NiCuTe (F-43m, no. 216) (ε_biax = -1% in the (001) plane) was studied in HISS+SOC, where its average volume per atom equals 16.2 A^3/atom.
Within DFT-PBEsol, Y3PdZn2 (P4/mmm) is found to have a density of states N(E) averaged over approximately EF ± 0.2 eV of 0.690 states/eV per atom, a Hill shear modulus of 37.48 GPa, an aggregate Young's modulus Y (VRH) of 96.63 GPa, a C11 of 120.0 GPa, a C12 of 57.64 GPa and a C13 of 56.11 GPa.
Within PET-MAD-S 1.6 (machine-learned potential), V4WRu (Cmmm, no. 65) (ε_biax = -2% in the (001) plane) (remark: without LO-TO splitting) is found to have a top zone-centre optical mode of 344 1/cm.
Within DFT-PBEsol, BaSr2O3 (Cmcm) is found to have a mean electronic dielectric constant ε∞ of 4.266 and a n_avg (long-wavelength limit, mean over directions) of 2.066.
RbTcF6 (Fm-3m) was studied in DFT (r2SCAN), where its density of states N(E) averaged over approximately EF ± 0.2 eV equals 2.078 states/eV per atom.
Within GW (G0W0@HSE06), ordered AlAs0.2Sb0.8 (I-4, no. 82) (pressurized to 1 GPa) is found to have a calculated smallest direct gap of 2.340 eV.
ZrPtS3Te (P3m1, no. 156) was studied in DFT (LDA) (remark: without LO-TO splitting), where its top zone-centre optical mode equals 324 1/cm.
Within hybrid DFT (HSE06), Mg3Rh2Cu (Cmmm, no. 65) is found to have an average volume per atom of 14.9 A^3/atom.
Within DFT (r2SCAN), ZrTi2N3 (P4/nmm, no. 129) is found to have a density of states N(E) averaged over approximately EF ± 0.4 eV of 0.391 states/eV per atom.
BaZrN2 (P4/nmm) was studied in DFT (r2SCAN) (remark: doubtful: two programs disagree under PBEsol), where its average volume per atom equals 18.3 A^3/atom.
MgCdPd3Si (R3m, no. 160) (-1.6% [1-100] uniaxial strain) was studied in hybrid DFT (HSE06), where its density of states N(E) averaged over approximately EF ± 0.2 eV equals 0.141 states/eV per atom, its strain energy Es equals 1.954 meV/atom and its σ (uniaxial, tension positive) equals -2.453 GPa.
Within DD-r2SCANH, AlBN2 (P-4m2, no. 115) (ε_biax = -1% in the (001) plane) is found to have a calculated bandgap of 4.64 eV.
Zn2HgAsI3 (Pm, no. 6) was studied in hybrid DFT (HSE06), where its calculated smallest direct gap equals 1.595 eV.
Ba4P2S (Cmce, no. 64) was studied in HISS+SOC, where its calculated bandgap equals 1.49 eV.
Within r2SCAN+D3(BJ)-ATM, La3O4I (P4/mmm, no. 123) (remark: without LO-TO splitting) is found to have a top zone-centre optical mode of 516 1/cm.
BaSi (Cmcm, no. 63) was studied in MACE-MPA-0 (machine-learned potential) (remark: without LO-TO splitting), where its top zone-centre optical mode equals 289 1/cm.
Within DFT-PBEsol, LaTi2Ir2 (I4/mmm, no. 139) is found to have a bulk modulus of 147 GPa.
HfWS2Te2 (P-6m2, no. 187) was studied in rVV10, where its Hill shear modulus equals 22.86 GPa, its aggregate Young's modulus Y (VRH) equals 58.35 GPa, its C11 equals 130.2 GPa, its C12 equals 40.81 GPa, its C13 equals 14.53 GPa and its C33 equals 47.83 GPa.
Within MACE-MPA-0 (machine-learned potential), NbPd2Zn3 (P4mm, no. 99) is found to have a bulk modulus of 119 GPa.
InGe2Sb (I-42d, no. 122) was studied in DFT (LDA), where its heat of formation equals 0.12 eV/atom.
AlBAsSb (Pmm2) (+1.5% uniaxial strain along [001]) was studied in PET-OMat-S (machine-learned potential), where its strain energy Es equals 1.390 meV/atom and its σ (uniaxial, tension positive) equals 1.420 GPa.
CaSb2SnO6 (R3, no. 146) (applied [1-100]–[0001] shear of +1.5%) was studied in MACE-MPA-0 (machine-learned potential), where its strain energy Es equals 0.122 meV/atom and its tangential stress equals 0.154 GPa.
Within PET-MAD-S 1.6 (machine-learned potential), ordered Mg0.25Zn0.75S (P-4m2, no. 115) is found to have a heat of formation of -1.18 eV/atom.
Within DFT-PBEsol, Ta2O5 (Cmmm, no. 65) (pressurized to 3 GPa) is found to have a distance from O to its farthest first-shell neighbor of 2.186 Å and a ΔV/V of -1.264 %.